Heusler SnPd2Y, relaxed using the r2SCAN functional by r2SCAN (remark: the lattice has imaginary phonons at 295 K in one or more functionals) => product ρλ of resistivity and mean free path (constant mean free path) 14.3 ×10⁻¹⁶ Ω m²
Nb5Sb4 (I4/m), r2SCAN structure by LAK => product ρλ of resistivity and mean free path (constant mean free path, along a) 28.8 ×10⁻¹⁶ Ω m², product ρλ of resistivity and mean free path (constant mean free path, along c) 20.7 ×10⁻¹⁶ Ω m², product ρλ of resistivity and mean free path (constant mean free path, from the conductivity's mean over directions) 25.5 ×10⁻¹⁶ Ω m²
half-Heusler MgAuSn (F-43m) by PBEsol (remark: not checked against measurements) => product ρλ of resistivity and mean free path (constant mean free path) 12.1 ×10⁻¹⁶ Ω m²
orthorhombic RhLaGe2 (Cmcm, #63), DFT-r2SCAN optimised structure, c0 < a0 < b0 by LAK => product ρλ of resistivity and mean free path (constant mean free path, along a) 12.5 ×10⁻¹⁶ Ω m², product ρλ of resistivity and mean free path (constant mean free path, along b) 43.8 ×10⁻¹⁶ Ω m², product ρλ of resistivity and mean free path (constant mean free path, along c) 10.2 ×10⁻¹⁶ Ω m², product ρλ of resistivity and mean free path (constant mean free path, from the conductivity's mean over directions) 14.9 ×10⁻¹⁶ Ω m²
cubic Cu2LiGe (Fm-3m, #225), relaxed using the r2SCAN functional by r2SCAN + spin-orbit coupling => product ρλ of resistivity and mean free path (constant mean free path) 9.36 ×10⁻¹⁶ Ω m²
cubic In7Pt3 (Im-3m, #229), relaxed using the r2SCAN functional by LAK => product ρλ of resistivity and mean free path (constant mean free path) 21.4 ×10⁻¹⁶ Ω m²
hexagonal AgLuSi (P-62m, #189), relaxed using the r2SCAN functional by HSE06 => product ρλ of resistivity and mean free path (constant mean free path, along a) 134 ×10⁻¹⁶ Ω m², product ρλ of resistivity and mean free path (constant mean free path, along c) 57.1 ×10⁻¹⁶ Ω m², product ρλ of resistivity and mean free path (constant mean free path, from the conductivity's mean over directions) 92.6 ×10⁻¹⁶ Ω m²
CaRh6As4 (P-6m2), r2SCAN structure by r2SCAN + spin-orbit coupling => product ρλ of resistivity and mean free path (constant mean free path, along a) 19.2 ×10⁻¹⁶ Ω m², product ρλ of resistivity and mean free path (constant mean free path, along c) 20.0 ×10⁻¹⁶ Ω m², product ρλ of resistivity and mean free path (constant mean free path, from the conductivity's mean over directions) 19.5 ×10⁻¹⁶ Ω m²
hexagonal Cu4Zr3Si2 (P-62m, #189), relaxed using the r2SCAN functional by LAK => product ρλ of resistivity and mean free path (constant mean free path, along a) 31.6 ×10⁻¹⁶ Ω m², product ρλ of resistivity and mean free path (constant mean free path, along c) 28.1 ×10⁻¹⁶ Ω m², product ρλ of resistivity and mean free path (constant mean free path, from the conductivity's mean over directions) 30.4 ×10⁻¹⁶ Ω m²
orthorhombic Ni2MgP (Pnma, #62), r2SCAN-optimized geometry, lattice parameters a > b > c by HSE06 => product ρλ of resistivity and mean free path (constant mean free path, along a) 44.3 ×10⁻¹⁶ Ω m², product ρλ of resistivity and mean free path (constant mean free path, along b) 22.0 ×10⁻¹⁶ Ω m², product ρλ of resistivity and mean free path (constant mean free path, along c) 21.2 ×10⁻¹⁶ Ω m², product ρλ of resistivity and mean free path (constant mean free path, from the conductivity's mean over directions) 26.0 ×10⁻¹⁶ Ω m²
D022 Al3V (I4/mmm), D022 structure by LAK (remark: not checked against measurements) => product ρλ of resistivity and mean free path (constant mean free path, along a) 121 ×10⁻¹⁶ Ω m², product ρλ of resistivity and mean free path (constant mean free path, along c) 65.3 ×10⁻¹⁶ Ω m², product ρλ of resistivity and mean free path (constant mean free path, averaged over directions) 94.1 ×10⁻¹⁶ Ω m²
tetragonal dinickel boride (I4/mcm, #140) by TASK (remark: not checked against measurements) => product ρλ of resistivity and mean free path (constant mean free path, along a) 9.14 ×10⁻¹⁶ Ω m², product ρλ of resistivity and mean free path (constant mean free path, along c) 5.87 ×10⁻¹⁶ Ω m², product ρλ of resistivity and mean free path (constant mean free path, averaged over directions) 7.71 ×10⁻¹⁶ Ω m²
hexagonal molybdenum phosphide (P-6m2, #187) by TASK (remark: not checked against measurements) => product ρλ of resistivity and mean free path (constant mean free path, along a) 13.0 ×10⁻¹⁶ Ω m², product ρλ of resistivity and mean free path (constant mean free path, along c) 9.17 ×10⁻¹⁶ Ω m², product ρλ of resistivity and mean free path (constant mean free path, averaged over directions) 11.4 ×10⁻¹⁶ Ω m²
rhombohedral Ga2Li3 (R-3m, #166), relaxed using the r2SCAN functional by r2SCAN => product ρλ of resistivity and mean free path (constant mean free path, along a) 14.5 ×10⁻¹⁶ Ω m², product ρλ of resistivity and mean free path (constant mean free path, along c) 18.0 ×10⁻¹⁶ Ω m², product ρλ of resistivity and mean free path (constant mean free path, from the conductivity's mean over directions) 15.5 ×10⁻¹⁶ Ω m²
orthorhombic Sn3Au3K (Pmmn, #59), r2SCAN-relaxed structure, a < b < c by r2SCAN => product ρλ of resistivity and mean free path (constant mean free path, along a) 17.8 ×10⁻¹⁶ Ω m², product ρλ of resistivity and mean free path (constant mean free path, along b) 26.9 ×10⁻¹⁶ Ω m², product ρλ of resistivity and mean free path (constant mean free path, along c) 18.9 ×10⁻¹⁶ Ω m², product ρλ of resistivity and mean free path (constant mean free path, from the conductivity's mean over directions) 20.5 ×10⁻¹⁶ Ω m²
hexagonal WC (P-6m2) by PBEsol (remark: not checked against measurements) => product ρλ of resistivity and mean free path (constant mean free path, along a) 23.5 ×10⁻¹⁶ Ω m², product ρλ of resistivity and mean free path (constant mean free path, along c) 27.7 ×10⁻¹⁶ Ω m², product ρλ of resistivity and mean free path (constant mean free path, averaged over directions) 24.7 ×10⁻¹⁶ Ω m²
YTe2 (P4/nmm), r2SCAN structure by PBEsol (remark: without dispersion, so weakly bound layers or chains may lie too far apart) => product ρλ of resistivity and mean free path (constant mean free path, along a) 17.8 ×10⁻¹⁶ Ω m², product ρλ of resistivity and mean free path (constant mean free path, along c) 877 ×10⁻¹⁶ Ω m², product ρλ of resistivity and mean free path (constant mean free path, from the conductivity's mean over directions) 26.4 ×10⁻¹⁶ Ω m²
Al5W (P6322) by HSE06 (remark: not checked against measurements) => product ρλ of resistivity and mean free path (constant mean free path, along a) 23.4 ×10⁻¹⁶ Ω m², product ρλ of resistivity and mean free path (constant mean free path, along c) 30.2 ×10⁻¹⁶ Ω m², product ρλ of resistivity and mean free path (constant mean free path, averaged over directions) 25.3 ×10⁻¹⁶ Ω m²
Heusler InAg2Li (Fm-3m, #225) by PBEsol (remark: not checked against measurements) => product ρλ of resistivity and mean free path (constant mean free path) 9.33 ×10⁻¹⁶ Ω m²
cubic Ru3ZrC (Pm-3m, #221), relaxed using the r2SCAN functional by HSE06 => product ρλ of resistivity and mean free path (constant mean free path) 19.5 ×10⁻¹⁶ Ω m²
hexagonal rhodium monoboride by RPBE (remark: not checked against measurements) => product ρλ of resistivity and mean free path (constant mean free path, along a) 22.7 ×10⁻¹⁶ Ω m², product ρλ of resistivity and mean free path (constant mean free path, along c) 13.5 ×10⁻¹⁶ Ω m², product ρλ of resistivity and mean free path (constant mean free path, averaged over directions) 18.5 ×10⁻¹⁶ Ω m²
LaNiSi (I41md), r2SCAN structure by r2SCAN => product ρλ of resistivity and mean free path (constant mean free path, along a) 17.3 ×10⁻¹⁶ Ω m², product ρλ of resistivity and mean free path (constant mean free path, along c) 33.3 ×10⁻¹⁶ Ω m², product ρλ of resistivity and mean free path (constant mean free path, from the conductivity's mean over directions) 20.6 ×10⁻¹⁶ Ω m²
orthorhombic TlAu3Rb2 (Pmma, #51), r2SCAN-relaxed structure, a < b < c by HSE06 => product ρλ of resistivity and mean free path (constant mean free path, along a) 65.5 ×10⁻¹⁶ Ω m², product ρλ of resistivity and mean free path (constant mean free path, along b) 121 ×10⁻¹⁶ Ω m², product ρλ of resistivity and mean free path (constant mean free path, along c) 114 ×10⁻¹⁶ Ω m², product ρλ of resistivity and mean free path (constant mean free path, from the conductivity's mean over directions) 92.9 ×10⁻¹⁶ Ω m²
tetragonal CdTi2 (I4/mmm, #139), relaxed using the r2SCAN functional by HSE06 => product ρλ of resistivity and mean free path (constant mean free path, along a) 19.2 ×10⁻¹⁶ Ω m², product ρλ of resistivity and mean free path (constant mean free path, along c) 36.5 ×10⁻¹⁶ Ω m², product ρλ of resistivity and mean free path (constant mean free path, from the conductivity's mean over directions) 22.8 ×10⁻¹⁶ Ω m²